Simulation summary

PBEsol on HSE06 geometries gives Cr on Zr's site in monoclinic ZrO2 (space group P21/c) (charge +1, spin 1/2, about C1 symmetry, nucleus: O with 1 Cr at 2.04 Å and 3 Zr at 2.19 to 2.34 Å, 2.04 Å from the atom with the most spin) a ¹⁷O Fermi contact term of 0.45 MHz, a uniaxial hyperfine constant b of the oxygen-17 nucleus (A∥ = a + 2b) of 3.03 MHz, an oxygen-17 quadrupole coupling constant (QCC) of -2.54 MHz and a Voronoi atomic spin population ρ of 0.009 electrons. HSE06 gives the F_O–F_O center in α-quartz germanium(IV) oxide (space group P3121) (charge -1, spin 1/2, about C1 symmetry, nucleus: O with 2 Ge at 1.72 to 1.82 Å, 4.06 Å from the atom with the most spin) (remark: this charge is never the stable one) a ¹⁷O Fermi contact term of -48.8 MHz, a uniaxial hyperfine constant b of the oxygen-17 nucleus (A∥ = a + 2b) of -12.0 MHz, an oxygen-17 quadrupole coupling constant (QCC) of -6.54 MHz, a η_EFG of 0.81, a Voronoi atomic spin population ρ of 0.071 electrons and a s-projected spin magnetization within the atom's PAW sphere of 0.006 electrons. r²SCAN on HSE06 geometries gives the Si_Hf–F_O center in ferroelectric orthorhombic hafnium(IV) oxide (charge 0, spin 1/2, on the O site with 3 Hf at a mean 2.10 Å, about C1 symmetry, nucleus: O with 1 Si at 1.69 Å and 2 Hf at 2.17 to 2.34 Å, 1.69 Å from the atom with the most spin) (remark: this charge is never the stable one; the electron may be partly the host's own; in a test radical the isotropic part was over 25% off the all-electron value) a ¹⁷O Fermi contact term of -81.4 MHz and a uniaxial hyperfine constant b of the oxygen-17 nucleus (A∥ = a + 2b) of -11.0 MHz. r²SCAN on HSE06 geometries gives the Zr_Si–F_O center in α-quartz silicon(IV) oxide (space group P3221) (charge 0, spin 1/2, about C1 symmetry, nucleus: O with 2 Si at 1.61 to 1.62 Å, 3.68 Å from the atom with the most spin) (remark: this charge is never the stable one; in a test radical the isotropic part was over 25% off the all-electron value) a ¹⁷O Fermi contact term of -39.4 MHz and a uniaxial hyperfine constant b of the oxygen-17 nucleus (A∥ = a + 2b) of -6.60 MHz. DD-PBE0 on HSE06 geometries predicts that the V_Y–Ge_Y center in cubic yttrium sesquioxide (charge -1, spin 1/2, on the Y site with 6 O at a mean 2.28 Å and the Y site with 6 O at a mean 2.28 Å, about C1 symmetry, nucleus: O with 1 Ge at 1.81 Å and 3 Y at 2.49 to 2.67 Å, 2.68 Å from the atom with the most spin) (remark: this charge is never the stable one) has a ¹⁷O Fermi contact term of -11.3 MHz, a uniaxial hyperfine constant b of the oxygen-17 nucleus (A∥ = a + 2b) of -10.2 MHz, an oxygen-17 quadrupole coupling constant (QCC) of -6.55 MHz and a Voronoi atomic spin population ρ of 0.055 electrons. PBEsol on HSE06 geometries predicts that the Ta_Hf–Sc_Hf center in ordered Hf0.5Zr0.5O2 (space group Pc) (polar orthorhombic phase, Hf and Zr in alternate (001) planes, charge +1, spin 1/2, about C1 symmetry, nucleus: O with 2 Zr at 2.04 to 2.15 Å and 1 Hf at 2.15 Å, 2.76 Å from the atom with the most spin) has a ¹⁷O Fermi contact term of -3.46 MHz, a uniaxial hyperfine constant b of the oxygen-17 nucleus (A∥ = a + 2b) of -4.65 MHz, an oxygen-17 quadrupole coupling constant (QCC) of 1.83 MHz and a Voronoi atomic spin population ρ of 0.028 electrons. DD-PBE0 on HSE06 geometries gives the Si_Hf–N_O center in hafnium(IV) silicate (space group I41/amd) (charge 0, spin 1/2, about Cs symmetry, nucleus: O with 1 Si at 1.59 Å and 1 Hf at 1.99 Å, 2.83 Å from the atom with the most spin, mean of 2 alike) a ¹⁷O Fermi contact term of -1.87 MHz, a uniaxial hyperfine constant b of the oxygen-17 nucleus (A∥ = a + 2b) of -1.50 MHz, an oxygen-17 quadrupole coupling constant (QCC) of -3.72 MHz and a Voronoi atomic spin population ρ of 0.006 electrons. PBEsol on HSE06 geometries gives the Bi_Ti defect in anatase titanium(IV) oxide (charge 0, spin 1/2, about D2d symmetry, nucleus: O with 3 Ti at 1.93 to 1.95 Å, 4.83 Å from the atom with the most spin, mean of 4 alike) (remark: this charge is never the stable one) a ¹⁷O Fermi contact term of -0.92 MHz, a uniaxial hyperfine constant b of the oxygen-17 nucleus (A∥ = a + 2b) of -1.38 MHz, an oxygen-17 quadrupole coupling constant (QCC) of -1.16 MHz and a Voronoi atomic spin population ρ of 0.009 electrons. DD-PBE0 on HSE06 geometries predicts that the Ge_Al–Cl_O center in α-aluminum(III) oxide (charge +1, spin 1/2, about C1 symmetry, nucleus: O with 3 Al at 1.83 to 1.97 Å and 1 Ge at 2.01 Å, 2.01 Å from the atom with the most spin) (remark: this charge is never the stable one) has a ¹⁷O Fermi contact term of -135 MHz, a uniaxial hyperfine constant b of the oxygen-17 nucleus (A∥ = a + 2b) of -22.3 MHz, an oxygen-17 quadrupole coupling constant (QCC) of 2.51 MHz and a Voronoi atomic spin population ρ of 0.132 electrons. r²SCAN on HSE06 geometries predicts that the Na_Mg–N_O center in magnesium monoxide (charge +3, spin 1/2, about C1 symmetry, nucleus: O with 1 N at 1.37 Å and 6 Mg at 2.18 to 2.47 Å, 1.37 Å from the atom with the most spin) (remark: in a test radical the isotropic part was over 25% off the all-electron value) has a ¹⁷O Fermi contact term of -22.9 MHz and a uniaxial hyperfine constant b of the oxygen-17 nucleus (A∥ = a + 2b) of -27.1 MHz. HSE06 predicts that Sn on Ga's site next to a vacancy of Ga in β-Ga2O3 (space group C2/m) (charge 0, spin 1, on the Ga site with 4 O at a mean 1.84 Å and the Ga site with 4 O at a mean 1.84 Å, about C2h symmetry, nucleus: O with 2 Ga at 1.98 Å, with the most spin, mean of 2 alike) has a ¹⁷O Fermi contact term of -22.9 MHz, a uniaxial hyperfine constant b of the oxygen-17 nucleus (A∥ = a + 2b) of -67.9 MHz, an oxygen-17 quadrupole coupling constant (QCC) of -14.8 MHz, a η_EFG of 0.29, a Voronoi atomic spin population ρ of 0.939 electrons and a s-projected spin magnetization within the atom's PAW sphere of 0.013 electrons. HSE06 gives the Co_Si defect in disilicon dinitride oxide (space group Cmc21) (charge 0, spin 5/2, about C1 symmetry, nucleus: O with 1 Si at 1.60 Å and 1 Co at 1.78 Å, 1.78 Å from the atom with the most spin) a ¹⁷O Fermi contact term of -20.1 MHz, a uniaxial hyperfine constant b of the oxygen-17 nucleus (A∥ = a + 2b) of -2.48 MHz, an oxygen-17 quadrupole coupling constant (QCC) of -3.55 MHz, a η_EFG of 0.09, a Voronoi atomic spin population ρ of 0.269 electrons and a s-projected spin magnetization within the atom's PAW sphere of 0.013 electrons.